{"formula": "coherent epitaxial film of Al₀.₂₅Ga₀.₇₅N on the (0001) surface of GaN", "case": "N atom (bonded to 1 Al at 1.90 Å and 3 Ga at 1.94 to 1.98 Å; 3.2 Å from the defect's centre; 6.0 Å into the Al0.25Ga0.75N from the interface at the Ga face (0001) of GaN) at an N vacancy (charge +1; 6.1 Å into the Al0.25Ga0.75N from the interface at the Ga face (0001) of GaN) in a stack", "xc": "r2SCAN ΔSCF on HSE06 geometries", "remark": "atoms' shifts narrowly missed their lab check; one small model of the interface; the alloy is an ordered stand-in; includes this model's interface dipole", "N 1s core-level shift relative to the mean binding energy inside defect-free GaN [eV]": 0.30}
{"formula": "product complex (PC) for the ligand exchange MoO₂(CH₃)Cl(g) + Al(CH₃)₃(g) → MoO₂(CH₃)₂(g) + Al(CH₃)₂Cl(g)", "case": "multiplicity: singlet", "xc": "r2SCAN-D4//ωB97X-D3(BJ)", "remark": "not checked against measurements", "enthalpy change from the free reactants at 298 K [kJ/mol]": -154.5}
{"formula": "Al6Re", "sg": "Cmcm", "case": "off-center Cl on Al's site, the 8e Al site", "xc": "r2SCAN + defect scattering theory", "remark": "not checked against measurements; only the initial slope, as a whole at.% may add far less", "average residual resistivity per at.% over crystal directions, dilute limit [μΩ cm per at.%]": 68.8, "dilute-limit defect resistivity per at.% for current along a [μΩ cm per at.%]": 103, "residual resistivity increase per at.% of defects along [010], dilute limit [μΩ cm per at.%]": 53.3, "specific residual resistivity along the c axis (dilute limit) [μΩ cm per at.%]": 50.3}
{"formula": "amorphous Si₃N₄ bearing NH₂ and NH, reconstructed and then loaded with 0.9 HF per square nanometre", "case": "recoil ejection of SiF from the surface, SiF launched as a whole along the outward normal, its Si having 3 bonds to surface N and lying 2.60 Å below the outermost atom, 1.16 nm² surface cell, T = 0 K", "xc": "r2SCAN molecular dynamics", "remark": "not checked against measurements; a learned potential made the glass", "outward kinetic energy left to the fragment of 1 Si, 1 F, 2 N and 2 H once it has escaped (estimated after a recoil of 17.08 eV) [eV]": 0.40, "outward kinetic energy left to the fragment of 1 Si, 1 F, 2 N and 2 H once it has escaped (estimated after a recoil of 18.02 eV) [eV]": 1.43}
{"formula": "initially bare Si(100), with buckled dimers (p(2×2)), after adding 13.5 F per nm²", "case": "one impact of a neutral 50 eV Ar atom, incident along the normal, aimed at a point 0.1 Å from the highest Si atom, on a line that passes 1.30 Å from F 0.8 Å above the top and 1.50 Å from F 0.6 Å above the top, slab at 0 K", "xc": "r²SCAN", "remark": "not checked against measurements; the slab is thin for this impact; one trajectory, not a mean", "permanent energy change of the relaxed substrate and any sputtered or scattered species at rest, referenced to the unbombarded substrate and free projectile [eV]": 7.22}
{"formula": "amorphous Ga-Zn oxide (Ga:Zn = 1:1)", "case": "O atom (bonded to 3 Zn; 2.51 Å from the defect) at an O vacancy with one H 2.2 Å away (charge -1; as H on metal; the missing O was bonded to 1 Ga and 3 Zn; the metals nearest to the vacant site are Ga at 1.5 Å, Zn at 1.7 Å, Zn at 1.8 Å, Zn at 2.0 Å and Ga at 3.3 Å)", "xc": "HSE06 on r2SCAN geometries", "remark": "such values missed their lab check; a learned potential made the glass; metals trap two of the electrons", "oxygen-17 quadrupolar coupling C_Q [MHz]": 4.24}
{"formula": "interstitial H near the SiO₂/Si(111) interface", "case": "depth of 0.8 Å in amorphous SiO₂ from interface 2, 1 O neighbor(s) in charge state +1, 1 Si neighbor(s) in charge state -1", "xc": "HSE06", "remark": "one site in one model; its rebonding leaves an atom further out short of a bond", "M_tot (spin) for charge state 0 [μB]": 1, "nearest-neighbor distance of the H atom, to Si, charge state 0 [Å]": 1.488, "q_IAO(H), charge state 0 [e]": -0.13, "Hirshfeld spin moment of the Si atom carrying the most spin, charge state 0 [μB]": 0.42}
{"formula": "bare Ir(111)", "case": "O atom (in CH2O; bonded to C, and to 2 Ir of the surface) of the adsorbed product of the step OMe* → H2C=O* + H* (earlier: OMe is adsorbed alone), coverage 0.98 per nm²", "xc": "r2SCAN ΔSCF on r2SCAN+rVV10 geometries", "remark": "not checked against measurements; the product may have lower forms", "core-level O 1s binding-energy shift (relative to O bonded to H and C in gaseous MeOH, after adding the adsorbate-free surface's work function) [eV]": -3.07, "initial-state part of the O 1s shift (relative to O bonded to H and C in gaseous MeOH, after adding the adsorbate-free surface's work function) [eV]": 2.35, "final-state (screening) part of the O 1s shift (relative to O bonded to H and C in gaseous MeOH, after adding the adsorbate-free surface's work function) [eV]": -5.42}
{"formula": "Nb_Mo defect 1.4 Å below the Mo(100) surface", "xc": "r2SCAN+rVV10 on rescaled rev-vdW-DF2 geometries", "remark": "the same calculation in rev-vdW-DF2 missed its lab check on pure metals", "Nb_Mo defect formation energy with chemical potentials from solid Nb and solid Mo [eV]": -0.23, "segregation energy E_seg with respect to the same type of site at a depth of 4.6 Å (negative if this site is favoured) [eV]": -0.01}
{"formula": "Ru(0001)-(2×2) with 0.25 ML of O in hcp sites", "case": "N atom (bonded to 2 C and Si, and to Ru of the surface; one of 2 alike) of intact adsorbed SiH2(NMe2)2, θ = 0.99 nm⁻²", "xc": "RPBE ΔSCF on r2SCAN+rVV10 geometries", "remark": "not checked against measurements; at best metastable, as a reacted form is lower; a bond of the surface opens", "core-level N 1s binding-energy shift (relative to N bonded to 2 C and Si in gaseous SiH2(NMe2)2, after adding the adsorbate-free surface's work function) [eV]": -0.81}
{"formula": "clean (001) face of TiSi₂ in the C54 structure", "case": "O atom (bonded to Si and Ti of the surface) of reacted Co(CO)3(NO) (split into C3CoO3 (on Si and Ti), N (on Si and Ti) and O (on Si and Ti)), θ = 0.64 nm⁻²", "xc": "PBEsol ΔSCF on r2SCAN+rVV10 geometries", "remark": "not checked against measurements; the thin slab distorts; the surface is metastable, as it has a lower form; other products may be lower", "ΔBE(O 1s) vs. O bonded to N in Co(CO)₃(NO)(g) (adsorbate-free surface work function Φ added) [eV]": -6.31}
{"formula": "gaseous AlCl2(NMe3)", "case": "name: dichloro(trimethylamine)aluminium", "xc": "binary-encounter-Bethe (BEB) theory on G0W0 levels//ωB97X-D3(BJ)", "remark": "this method missed its lab check", "peak electron-impact TICS [Å²]": 21.4}